Calculated properties

DFT (PBE) run on trigonal SnPb2S2Se (P3m1, trigonal) finished: arithmetic mean of the Voigt and Reuss shear moduli = 21.82 GPa, VRH-averaged elastic modulus E = 55.65 GPa, elastic stiffness constant C11 = 76.52 GPa, elastic stiffness constant C12 = 29.43 GPa, elastic stiffness constant C13 = 27.85 GPa
DFT (PBEsol) run on hexagonal MoZrN2 (11-20) surface (P-6m2, hexagonal), 6.0 Å film finished: average DOS within approximately ±0.2 eV of the Fermi level = 0.917 states/eV per atom
r2SCAN meta-GGA run on triclinic ordered Ta0.5Nb0.5WSi4 (P-1, triclinic) finished: B0 = 208 GPa
DFT (PBE) run on hexagonal-diamond Ge (11-20) surface, 4.1 Å film, hydrogen-capped finished: calculated minimum vertical band gap = 2.982 eV
r2SCAN meta-GGA run on hydrophilite (CaCl2), (010)-oriented surface, 6.5 Å film finished: ionization potential = 8.08 eV
DFT (PBEsol) run on Th2AsPTe2 (P-4m2) finished: B0 = 86 GPa
DFT (PBE) run on WB4 (Immm), Mo substituting for W, under +1.5% of biaxial strain in the (001) plane, 1 in 6 (remark: doubtful: it includes the strain energy of another functional's geometry) finished: substitution energy = -0.26 eV
DFT (PBEsol) run on cubic VNaKF6 (F-43m, cubic), Fe_V center, 1 in 4 finished: lattice constant a = 8.255 Å, average distance from the dopant site to its 6 nearest neighbors = 1.942 Å, lattice volume change on a per-atom basis = 1.603 %
r2SCAN+D3(BJ)-ATM run on L10 PtPd (101) surface, 6.7 Å film finished: E_vac − EF = 5.49 eV
r2SCAN+SOC run on tetragonal LaB5C (110) surface (P4mm, tetragonal), 14.7 Å film (remark: doubtful: it includes the strain energy of another functional's geometry) finished: E_surf = 1.95 J m-2
PBE+D3(BJ) run on NbWS4 (Cm), sheet, 2 layers finished: average DOS within approximately ±0.2 eV of the Fermi level = 0.476 states/eV per atom
DFT (PBE) run on tetragonal NbHfCN (110) surface (P4/mmm, tetragonal), 11.2 Å film finished: E_vac − EF = 3.18 eV
rev-vdW-DF2 run on monoclinic ordered Hf0.5Zr0.5SnS4 (Pm, monoclinic) finished: E_form = -1.09 eV/atom
DFT (PBEsol) run on orthorhombic Cd3SeTe2 (010) surface (Imm2, orthorhombic), 20.2 Å film finished: EA = 4.41 eV
GFN1-xTB (tight binding) run on monoclinic Al6As5P (Cm, monoclinic) finished: transverse sound velocity vt of the polycrystalline aggregate = 2.853 km s⁻¹, elastic Debye temperature θD = 341.1 K
DFT (PBEsol) run on TaInSe2 (P-6m2), (11-20) surface, 6.8 Å film finished: E_surf = 0.95 J m-2